{"compound": "Zn2Cd2S2SeTe", "space_group": "Aem2", "method": "GAM", "remark": "doubtful", "hole effective mass mh* harmonically averaged over directions [m₀]": 0.539}
{"compound": "Ge3Bi2Te6", "space_group": "R-3m, No. 166", "method": "LDA", "remark": "doubtful", "hole effective mass mh* harmonically averaged over directions [m₀]": 0.132}
{"compound": "Mg3MoN4", "space_group": "Pmn2_1, No. 31", "system": "+1.5% (010) biaxial strain, out-of-plane dimension fixed", "method": "r2SCAN", "remark": "doubtful", "hole effective mass mh* harmonically averaged over directions [m₀]": 1.749}
{"compound": "LiSc2BiO6", "space_group": "R3", "system": "-0.75% biaxial strain in the (0001) plane", "method": "PBEsol", "remark": "doubtful", "hole effective mass mh* harmonically averaged over directions [m₀]": 1.929}
{"compound": "InTaO4", "space_group": "Cmcm", "system": "-2.4% biaxial strain in the (001) plane, other dimensions held", "method": "optB88-vdW", "hole effective mass mh* harmonically averaged over directions [m₀]": 1.516, "E(ε) − E(0) [meV/atom]": 10.03, "half-trace of the in-plane stress tensor (compression negative) [GPa]": -4.594}
{"compound": "Pb3ZrTi2O9", "space_group": "Pm", "system": "+2.4% uniaxial strain along [001], other dimensions held", "method": "mBJ", "hole effective mass mh* harmonically averaged over directions [m₀]": 0.674}
{"compound": "Sc3GaAl2N6", "space_group": "Cm", "system": "+1.6% uniaxial strain along [001], other dimensions held", "method": "BLYP", "hole effective mass mh* harmonically averaged over directions [m₀]": 0.637}
{"compound": "carbon dioxide", "space_group": "Pbcn, No. 60", "method": "r2SCAN+D3(BJ)", "hole effective mass mh* harmonically averaged over directions [m₀]": 3.137}
{"compound": "NaAgGa2S4", "space_group": "I-42m, No. 121", "method": "mBJ", "remark": "doubtful", "hole effective mass mh* harmonically averaged over directions [m₀]": 1.571}
{"compound": "Y2SSe2", "space_group": "R3m, No. 160", "method": "r2SCAN+D3(BJ)", "hole effective mass mh* harmonically averaged over directions [m₀]": 1.004, "arithmetic mean of the Voigt and Reuss shear moduli [GPa]": 17.21, "VRH-averaged elastic modulus E [GPa]": 43.98, "elastic stiffness constant C11 [GPa]": 95.27, "elastic stiffness constant C12 [GPa]": 27.48}
{"compound": "Ba2Bi2O7", "space_group": "C2/m, No. 12", "method": "r2SCAN", "remark": "doubtful", "hole effective mass mh* harmonically averaged over directions [m₀]": 2.393}
{"compound": "Ba2BiTaO6", "space_group": "R-3, No. 148", "system": "applied [1-100]–[0001] shear of +3.6%", "method": "LDA", "remark": "doubtful", "hole effective mass mh* harmonically averaged over directions [m₀]": 0.418}
{"compound": "C6H2B2Cl2Se4", "space_group": "P-1", "method": "HSE06+D3(BJ)", "remark": "doubtful", "hole effective mass mh* harmonically averaged over directions [m₀]": 3.283}
{"compound": "Cu3Al2GaSe6", "space_group": "C2, No. 5", "method": "r2SCAN+D3(BJ)-ATM", "hole effective mass mh* harmonically averaged over directions [m₀]": 0.466}
{"compound": "MgZn7O8", "space_group": "P3m1", "method": "r2SCAN", "hole effective mass mh* harmonically averaged over directions [m₀]": 0.680}
{"compound": "B5AlN4P2", "space_group": "R3, No. 146", "system": "+1% (0001) biaxial strain, out-of-plane dimension fixed", "method": "TASK", "hole effective mass mh* harmonically averaged over directions [m₀]": 0.675}
{"compound": "BaCuSeF", "space_group": "P4/nmm, No. 129", "method": "WC", "hole effective mass mh* harmonically averaged over directions [m₀]": 0.649}
{"compound": "H6SeSBr2", "space_group": "R3m, No. 160", "system": "biaxially strained by +0.5% in the (0001) plane", "method": "r2SCAN+D3(BJ)", "remark": "doubtful: it relaxed to a cell whose proportions differ from the given one's by over 8%", "hole effective mass mh* harmonically averaged over directions [m₀]": 0.835, "E(ε) − E(0) [meV/atom]": 0.067, "half-trace of the in-plane stress tensor (compression negative) [GPa]": 0.175}
{"compound": "Ca2SnO4", "space_group": "Pbam", "system": "+3% biaxial strain in the (010) plane", "method": "PBEsol+D3(BJ)", "remark": "doubtful", "hole effective mass mh* harmonically averaged over directions [m₀]": 1.984}
{"compound": "C3H5NO2", "space_group": "P-1", "method": "rVV10", "hole effective mass mh* harmonically averaged over directions [m₀]": 2.966}
{"compound": "ordered In0.25Sc0.75N", "space_group": "Imm2, No. 44", "method": "revTPSS", "hole effective mass mh* harmonically averaged over directions [m₀]": 0.431}
{"compound": "ordered Cs0.5Rb0.5CaSb", "space_group": "P4mm, No. 99", "method": "r2SCAN+D3(BJ)", "remark": "doubtful", "hole effective mass mh* harmonically averaged over directions [m₀]": 2.693}
{"compound": "Rb2MnBr4", "space_group": "Fmmm, No. 69", "system": "-1% uniaxial deformation along [001]", "method": "PBEsol", "hole effective mass mh* harmonically averaged over directions [m₀]": 1.339, "largest on-site spin moment [Bohr magnetons]": 4.178, "E(ε) − E(0) [meV/atom]": 0.363, "uniaxial stress σ (positive in tension) [GPa]": -0.309}
{"compound": "Si3CSe8", "space_group": "C2, No. 5", "method": "PBEsol", "hole effective mass mh* harmonically averaged over directions [m₀]": 1.027, "arithmetic mean of the Voigt and Reuss shear moduli [GPa]": 6.81, "VRH-averaged elastic modulus E [GPa]": 18.05, "νH": 0.326, "isotropic aggregate VP [km/s]": 2.742}
{"compound": "AuS2TaO7", "space_group": "Cmcm, No. 63", "method": "rev-vdW-DF2", "remark": "doubtful", "hole effective mass mh* harmonically averaged over directions [m₀]": 7.108}
{"compound": "CdAs2S4", "space_group": "R-3m, No. 166", "method": "r2SCAN+D3(BJ)", "hole effective mass mh* harmonically averaged over directions [m₀]": 0.650}
{"compound": "HfH2S2", "space_group": "C2/m", "method": "rev-vdW-DF2", "remark": "doubtful", "hole effective mass mh* harmonically averaged over directions [m₀]": 0.378}
{"compound": "TiSi2O6", "space_group": "C2, No. 5", "system": "applied [001]–[010] shear of +5.4%", "method": "rSCAN", "remark": "doubtful", "hole effective mass mh* harmonically averaged over directions [m₀]": 2.281}
{"compound": "K2PdSe2", "space_group": "Cmc21", "method": "rev-vdW-DF2", "remark": "doubtful", "hole effective mass mh* harmonically averaged over directions [m₀]": 1.524}
{"compound": "NiTa2Cl12", "space_group": "P-1, No. 2", "system": "-3.6% uniaxial deformation along [100]", "method": "rVV10", "remark": "doubtful", "hole effective mass mh* harmonically averaged over directions [m₀]": 3.777}
{"compound": "Ag2VPO6", "space_group": "C2/m", "method": "PBEsol", "remark": "doubtful", "hole effective mass mh* harmonically averaged over directions [m₀]": 2.832}
{"compound": "C2H6N10S2", "space_group": "P-1, No. 2", "method": "AK13", "hole effective mass mh* harmonically averaged over directions [m₀]": 2.048}